Computed values

formula; case; functional; remark; result
bilayer of GaSe-type GaInS2 (S-In-Ga-S from the bottom) on PtSe2 in AbC AbbA stacking; stacking listed bottom to top, anions in uppercase, layers strained to a common in-plane lattice constant; DFT-LDA; not checked against measurements; calculated band gap Eg 0.99 eV
rock-salt MgO with 2 B for Mg and 2 N for O in 16 formula units; lowest arrangement found, stress-free, space group Cc; HSE06 on r2SCAN+rVV10 geometries; "not checked against measurements; the rock-salt cell is probably only metastable"; calculated band gap Eg 5.60 eV
vacancy-compensated Be-doped zinc-blende AlN (18.8% of cation sites substituted, 6.25% of N sites vacant); stress-free, Al39Be9N45 SQS supercell, one configuration; DFT (PBEsol); the same calculation in HSE06 missed its lab check; calculated band gap Eg (counting any defect levels) 1.64 eV
wz-AlN with a cation-site Y concentration of 33.3%; (0001) film, -3% biaxial strain, one Al32Y16N48 SQS, lowest-barrier unconstrained switching path found, 48 f.u.; HSE06 on r2SCAN+rVV10 geometries; -; calculated band gap Eg (at the transition state) 3.79 eV
wurtzite-structure GaN containing 8.33 at.% calcium and 8.33 at.% zirconium relative to total cations; (0001) film, 0% biaxial strain, one Ga40Ca4Zr4N48 SQS, lowest-barrier unconstrained switching path found, 48 f.u.; HSE06 on r2SCAN+rVV10 geometries; -; calculated band gap Eg (at the transition state) 2.86 eV
polar orthorhombic (Pca21) HfO2 with Sc on 6.25% of the cation sites and compensating vacancies on 1.56% of the O sites; (111)-oriented film at +2% biaxial strain, single Hf30Sc2O63 special quasirandom structure; r2SCAN+rVV10; not checked against measurements; calculated band gap Eg (counting any defect levels) 3.97 eV
ZrO2, tetragonal, S.G. P42/nmc, cation sites 6.25% Y and 3.12% Mo; stress-free, Zr29Y2MoO64 SQS supercell, one configuration; DFT (PBEsol); not checked against measurements; calculated band gap Eg (counting any defect levels) 2.48 eV
Si-doped rocksalt Zn0.67Mg0.33O with Si on 2.08% of cation sites and charge-compensating cation vacancies on 2.08%; stress-free, Zn30Mg16SiO48 SQS supercell, one configuration; HSE06 on r2SCAN+rVV10 geometries; this method missed its lab check; calculated band gap Eg (counting any defect levels) 3.52 eV
perovskite SrZrO3 with 2 Ga substituting for Zr and 1 O vacancy per 8 formula units; putative ground state (lowest found), stress-free, Amm2; DD-PBE0 on r2SCAN+rVV10 geometries; not checked against measurements; calculated band gap Eg 5.15 eV
Hf0.5Zr0.5O2 in the tetragonal P42/nmc structure with 3.12% N and 3.12% F on the anion sublattice; stress-free, Hf16Zr16O60N2F2 SQS supercell, one configuration; r2SCAN+rVV10; "not checked against measurements; the tetragonal cell is distorted, and is tetragonal only on average"; calculated band gap Eg (counting any defect levels) 4.33 eV
wurtzite-structure AlN containing 8.33 at.% beryllium and 8.33 at.% hafnium relative to total cations; zero external stress, single Al40Be4Hf4N48 SQS cell, concerted ferroelectric switching via layered hexagonal geometry; HSE06 on r2SCAN+rVV10 geometries; -; calculated band gap Eg (at the transition state) 3.42 eV
antipolar orthorhombic (Pbca) ZrO2 with La on 6.25% of the cation sites and compensating vacancies on 1.56% of the O sites; clamped to the polar phase's (001) plane at +3% biaxial strain, in its own lowest orientation, one quasi-random Zr30La2O63 cell; HSE06 on r2SCAN+rVV10 geometries; not checked against measurements; calculated band gap Eg (counting any defect levels) 5.11 eV
an α-In2Se3-type monolayer of AlInS3 (S-Al-S-In-S from the bottom); relaxed from a polar start, fourfold metal below and sixfold above; HSE06 on r2SCAN+rVV10 geometries; "not checked against measurements; another form is lower than the polar one"; calculated band gap Eg 2.51 eV
Si-doped rocksalt ZnO with Si on 2.08% of cation sites and charge-compensating cation vacancies on 2.08%; stress-free, Zn46SiO48 SQS supercell, one configuration; DFT (PBEsol); the same calculation in HSE06 missed its lab check; calculated band gap Eg (counting any defect levels) 0.92 eV
bilayer of HfSSe (S-Hf-Se from the bottom) on HfSSe (Se-Hf-S from the bottom) in AcB CaB stacking; registry given bottom first, anions in caps; DFT-LDA; not checked against measurements; calculated band gap Eg 0.42 eV
wurtzite Zn0.67Mg0.33O with Ca on 4.17% of the cation sites; stress-free, one quasi-random Zn30Mg16Ca2O48 cell; HSE06 on r2SCAN+rVV10 geometries; this method missed its lab check; calculated band gap Eg (counting any defect levels) 3.43 eV
Ruddlesden-Popper Sr4Ti3O10; (001) film clamped to the lattice of LaNiO3, space group Cmce; DD-PBE0 on r2SCAN+rVV10 geometries; "not checked against measurements; the Ruddlesden-Popper cell can't hold tilts that may lower it"; calculated band gap Eg 3.69 eV
antiparallel bilayer of GaSe-type AlTe in AbbA CbbC stacking; registry given bottom first, anions in caps; HSE06 on r2SCAN+rVV10 geometries; not checked against measurements; calculated band gap Eg 2.02 eV
(001)-oriented SrTiO3/CaTiO3 perovskite superlattice; 3 and 1 cation planes in turn, stress-free, space group Pmc21; HSE06 on r2SCAN+rVV10 geometries; not checked against measurements; calculated band gap Eg 3.54 eV
bilayer of α-In2Se3-type In2Te3 (fourfold side down) on α-In2Se3-type In2Te3 (fourfold side up) in AcBbA CbBaC stacking; registry given bottom first, anions in caps; DFT-LDA; not checked against measurements; calculated band gap Eg 0.41 eV
planar-constrained hexagonal h-ZnO with 8.33% of the cations replaced by Be; Zn44Be4O48 SQS supercell, one configuration, coherent with wurtzite (0001) at 0% biaxial strain; r2SCAN+rVV10; the same calculation in HSE06 missed its lab check; calculated band gap Eg (counting any defect levels) 1.59 eV
AlN in the zinc blende structure with As on 8.33% of anion sites; no external stress, supercell composition Al48N44As4; DFT-LDA; the same calculation in HSE06 missed its lab check; calculated band gap Eg (counting any defect levels) 0.98 eV
wurtzite-structure AlN containing 25 at.% magnesium and 25 at.% tin relative to total cations; zero external stress, single Al24Mg12Sn12N48 SQS cell, concerted ferroelectric switching via layered hexagonal geometry; HSE06 on r2SCAN+rVV10 geometries; -; calculated band gap Eg (at the transition state) 1.90 eV
wurtzite-structure GaN containing 16.7 at.% beryllium and 16.7 at.% hafnium relative to total cations; zero external stress, single Ga32Be8Hf8N48 SQS cell, concerted ferroelectric switching via layered hexagonal geometry; HSE06 on r2SCAN+rVV10 geometries; -; calculated band gap Eg (at the transition state) 2.37 eV
rock-salt MgO with 1 Ti in place of Mg and 1 vacant Mg site in a 16 f.u. cell; lowest-energy config. found, stress = 0, SG I4/mmm; DD-PBE0 on r2SCAN+rVV10 geometries; not checked against measurements; calculated band gap Eg 6.21 eV
antipolar Pbca ZrO2 co-doped with 3.12% Al on the cation sublattice and 1.56% Cl on the anion sublattice; stress-free, Zr31AlO63Cl SQS supercell, one configuration; r2SCAN meta-GGA; not checked against measurements; calculated band gap Eg (counting any defect levels) 4.04 eV
polar orthorhombic (Pca21) ZrO2 with Be on 3.12% of the cation sites and compensating vacancies on 1.56% of the O sites; clamped to the polar phase's (111) plane at 0% biaxial strain, in its own lowest orientation, one quasi-random Zr31BeO63 cell; HSE06 on r2SCAN+rVV10 geometries; not checked against measurements; calculated band gap Eg (counting any defect levels) 5.15 eV
polar orthorhombic (Pca21) Hf0.75Zr0.25O2 with Mg on 3.12% of the cation sites and compensating vacancies on 1.56% of the O sites; stress-free, one Hf23Zr8MgO63 SQS, most favourable unconstrained ferroelectric reversal path identified in a cell of 32 f.u.; HSE06 on r2SCAN+rVV10 geometries; -; calculated band gap Eg (at the transition state) 5.48 eV
polar orthorhombic (Pca21) Hf0.75Zr0.25O2 with Sc on 6.25% of the cation sites and compensating vacancies on 1.56% of the O sites; stress-free, Hf23Zr7Sc2O63 SQS supercell, one configuration; HSE06 on r2SCAN+rVV10 geometries; not checked against measurements; calculated band gap Eg (counting any defect levels) 5.09 eV
Ca/O co-substituted B1-Al0.75Sc0.25N (Ca on 4.17% of cation sites, O on 4.17% of anion sites); stress-free, Al34Sc12Ca2N46O2 SQS supercell, one configuration; HSE06 on r2SCAN+rVV10 geometries; this method missed its lab check; calculated band gap Eg (counting any defect levels) 2.97 eV
polar orthorhombic (Pca21) ZrO2 with Y on 9.38% of the cation sites and V on 9.38% of the cation sites; zero stress, single Zr26Y3V3O64 SQS cell, homogeneous polarization switching with polar and spacer layers interchanged; HSE06 on r2SCAN+rVV10 geometries; the polar phase is strongly distorted; calculated band gap Eg (at the transition state) 3.61 eV
wurtzite-structure AlN containing 8.33 at.% magnesium and 8.33 at.% hafnium relative to total cations; ε = 0% (biaxial), (0001) film, Al40Mg4Hf4N48 SQS supercell, collective wurtzite-to-wurtzite inversion via the layered-hexagonal geometry; HSE06 on r2SCAN+rVV10 geometries; -; calculated band gap Eg (at the transition state) 3.06 eV